Computed values

formula	symmetry	system	theory	remark	result
wurtzite AlN	-	V_N defect, charge +2, spin 1/2, about C3v symmetry, nucleus: N with 4 Al at 1.84 to 1.91 Å, 1.84 Å from the atom with the most spin, mean of 3 alike	DD-PBE0 on HSE06 geometries	-	isotropic hyperfine parameter A_iso of ¹⁴N 5.20 MHz; nitrogen-14 anisotropic hyperfine parameter (A∥ − a)/2 1.69 MHz; CQ(¹⁴N) 0.46 MHz; integrated spin magnetization in the atom's Voronoi volume 0.031 electrons
beta-Si3N4	-	nearest-neighbor P_Si–P_Si pair, charge -1, spin 1/2, about C1 symmetry, nucleus: N with 3 Si at 1.72 to 1.74 Å, 3.04 Å from the atom with the most spin	r²SCAN on HSE06 geometries	this charge is never the stable one; in a test radical the isotropic part was over 25% off the all-electron value	isotropic hyperfine parameter A_iso of ¹⁴N 5.75 MHz; nitrogen-14 anisotropic hyperfine parameter (A∥ − a)/2 1.90 MHz
wurtzite GaN	-	As_Ga defect, charge +1, spin 1/2, about C3v symmetry, nucleus: N with 1 As at 1.91 Å and 3 Ga at 1.99 to 2.01 Å, 3.36 Å from the atom with the most spin, mean of 3 alike	DD-PBE0 on HSE06 geometries	this charge is never the stable one	isotropic hyperfine parameter A_iso of ¹⁴N 48.2 MHz; nitrogen-14 anisotropic hyperfine parameter (A∥ − a)/2 5.36 MHz; CQ(¹⁴N) 1.85 MHz; integrated spin magnetization in the atom's Voronoi volume 0.109 electrons
orthorhombic Si2N2O	Cmc2_1	nearest-neighbor H_i–B_Si pair, charge -1, spin 1/2, about C1 symmetry, nucleus: N with 3 Si at 1.71 to 1.74 Å, 2.59 Å from the atom with the most spin	DD-PBE0 on HSE06 geometries	this charge is never the stable one	isotropic hyperfine parameter A_iso of ¹⁴N 5.08 MHz; nitrogen-14 anisotropic hyperfine parameter (A∥ − a)/2 1.67 MHz; CQ(¹⁴N) -2.28 MHz; integrated spin magnetization in the atom's Voronoi volume 0.026 electrons